According to HSE06, orthorhombic Sr3Al2SnGe [Imm2, No. 44] has a calculated band gap of 0.0 eV.
According to rev-vdW-DF2, a neutral Ga-on-S antisite in rhombohedral Ga2SeS [R3m, No. 160] (28-atom host supercell, chemical potentials taken from the elemental phases) has a formation enthalpy of 3.2 eV.
At the r2SCAN level, the (0 0 1) face of orthorhombic MoNiP [Pnma, No. 62] (d_slab = 10.4 Å) shows a DOS within ~0.2 eV of EF of 0.620 states/eV per atom.
At the r²SCAN+D3(BJ) level, Br substituting for S in WSSe [P-6m2] (1 in 8) shows a substitution energy E_sub of 2.0 eV.
At the PBEsol level, the (0 0 1) face of monoclinic RhCo3Ni2Al6 [C2/m, No. 12] (d_slab = 12.2 Å) shows a surface formation energy of 2.0 J/m^2.
At the HSE06 level, a neutral Sr vacancy in trigonal BaSrAg2Zn2 [P-3m1, No. 164] (24-atom simulation cell) shows a DOS within ~0.4 eV of EF of 0.555 states/eV per atom.
According to r²SCAN+SOC, Pb substituting for Ga in Pt5GaP [P4/mmm] (1 in 4) has a DOS within ~0.4 eV of EF of 0.244 states/eV per atom.
According to PET-OMat-S (machine-learned potential), orthorhombic Mg3Zn2 [Immm, No. 71] has a bulk modulus of 46 GPa.
At the PBEsol level, a neutral O vacancy (site 1 of 7) in K2Cu3Ge5O14 [P-1] (48-atom cell) shows a calculated electronic gap between occupied and empty levels of 0.237 eV.
According to PET-OMat-S (machine-learned potential), a Cu atom occupying an Ir lattice site (site 1 of 2) in orthorhombic TaIr [Pmma, No. 51] (1/12 substitution) has a substitution energy E_sub of 1.4 eV.
At the HSEsol level, the (0 1 0) face of orthorhombic Sc2InN3 [Pmmn, No. 59] (d_slab = 6.8 Å) shows a calculated band gap of 2.2 eV.
According to BEEF-vdW, rhombohedral BaIrRhCu [R3m, No. 160] has a DOS within ~0.2 eV of EF of 0.846 states/eV per atom, a Fermi-surface average of vF of 2.716 10⁵ m/s, a spin polarization near EF of -37.58 % and a largest single-site spin moment (m_max) of 0.389 Bohr magnetons.
At the r2SCAN level, a neutral Sc vacancy (site 2 of 2) in Sc3FeC3 [Cmcm] (28-atom cell, from the pure elements) (remark: doubtful: it includes the strain energy of another functional's geometry) shows a formation enthalpy of 5.1 eV.
At the r²SCAN+SOC level, the (11-20) face of rhombohedral InGaAs2 [R-3m, No. 166] (d_slab = 3.9 Å) (remark: doubtful) shows a DOS within ~0.2 eV of EF of 0.224 states/eV per atom.
According to BEEF-vdW, orthorhombic Cu3Pt2Ag4 [Fmm2, No. 42] (remark: doubtful: it includes the strain energy of another functional's geometry) has a ΔEf of 0.0 eV atom⁻¹.
According to PBEsol, monoclinic CaLa2Ru [C2/m, No. 12] has a ΘD (elastic) of 167.6 K.
At the HSE06 level, a Ca atom occupying a Mg lattice site in hexagonal Mg2NiAl3 [P6_3/mmc, No. 194] (25% Ca doping) shows a DOS within ~0.4 eV of EF of 0.283 states/eV per atom.
At the DD-PBE0 level, a neutral Cl vacancy (2-fold site) in tetragonal K2NaMnCl6 [I4/m, No. 87] (30-atom simulation cell) shows a calculated largest spacing between adjacent energy levels near the Fermi level of 2.047 eV, a calculated electronic gap between occupied and empty levels of 0.000 eV, a net spin magnetic moment per cell of 13 Bohr magnetons and a largest single-site spin moment (m_max) of 4.326 Bohr magnetons.
According to PBEsol, monoclinic Pt3Ge2Si2 [C2/m, No. 12] has a cell volume per atom of 16 Å³ per atom.
At the PBEsol level, tetragonal TaNb3Cr8 [P-4m2, No. 115] shows a ΔEf of -0.1 eV atom⁻¹.
According to HSE06, a N atom occupying an O lattice site (site 1 of 3) in monoclinic InWO4F [C2/m, No. 12] (1/16 substitution) has a cell parameter a of 9.305 angstrom, a lattice parameter b of 7.149 angstrom, a c-axis length of 8.807 angstrom, an average distance from the dopant site to its nearest neighbor of 1.856 angstrom and a lattice volume change on a per-atom basis of 0.924 %.
At the r²SCAN+rVV10 level, a Cl atom occupying a S lattice site (site 2 of 3) in triclinic Re2S3Te [P-1, No. 2] (1/18 substitution) shows a calculated largest spacing between adjacent energy levels near the Fermi level of 0.522 eV and a calculated electronic gap between occupied and empty levels of 0.522 eV.
At the vdW-DF-cx level, Fe substituting for Sb (3-fold site) in Sb2AsS2 [C2/m] (1 in 12) (remark: doubtful: it includes the strain energy of another functional's geometry) shows a substitution energy E_sub of 2.2 eV.
According to r2SCAN, a Ga atom occupying a Zn lattice site in cubic MgHfZn2 [Fm-3m, No. 225] (1/16 substitution) has a substitution energy E_sub of 0.0 eV.
According to PBEsol, a neutral Sn-on-Se antisite in tetragonal AgCu2SnSe4 [I-42m, No. 121] (32-atom simulation cell) has a DOS within ~0.4 eV of EF of 0.361 states/eV per atom.
According to PBEsol, triclinic In6Al2N5P3 [P1, No. 1] (remark: doubtful: it relaxed to a cell whose proportions differ from the given one's by over 8%) has a DOS within ~0.4 eV of EF of 0.039 states/eV per atom.
At the PBEsol level, the (0 1 0) face of monoclinic Ti2IrSi2 [C2/m, No. 12] (d_slab = 7.7 Å) shows a surface formation energy of 2.5 J/m^2.
According to PBEsol, a vanadium atom occupying a Ti lattice site (11-fold site) in orthorhombic Ti2Si3 [Fmmm, No. 69] (1/12 substitution) has a substitution energy E_sub of 1.1 eV.
At the r2SCAN level, monoclinic Ba2NiB2O6 [C2/m, No. 12] shows a cell volume per atom of 12 Å³ per atom.
According to r²SCAN+D3(BJ), HfTiTa2Pt2S12 [P1] has a cell volume per atom of 20 Å³ per atom.
At the PBEsol level, the (11-20) face of hexagonal SrPdP [P-6m2, No. 187] (d_slab = 6.1 Å) shows a WF of 3.4 eV.
According to HSE06, the (10-10) face of trigonal LiTl2TiCl6 [P-3m1, No. 164] (d_slab = 11.9 Å) has a surface formation energy of 0.1 J/m^2.